## Co<sub>4</sub>MoZr in F-43m
PBEsol+SOC results
density of states N(E) averaged over approximately E<sub>F</sub> ± 0.2 eV: 1.685 states/eV per atom